{"formula": "La2RuCo3(10-10) surface", "sg": "P63/mmc", "case": "8.9 Å film", "xc": "HSE06", "remark": "doubtful: it includes the strain energy of another functional's geometry", "surface energy [J/m²]": -0.95}
{"formula": "Mg2Rh3Si(010) surface", "sg": "Cmmm", "case": "19.0 Å film", "xc": "r2SCAN+SOC", "surface energy [J/m²]": 1.90}
{"formula": "Ba3MnSb2O6(10-10) surface", "sg": "P-3m1", "case": "10.0 Å film", "xc": "HSE06", "computed band gap [eV]": 1.44}
{"formula": "HfNiAl(10-10) surface", "sg": "P-62m", "case": "5.9 Å film", "xc": "r2SCAN", "mean distance to the nearest neighbour [Å]": 2.509, "distance between the film's outermost nuclei [Å]": 4.561, "shortest distance between two atoms [Å]": 2.387}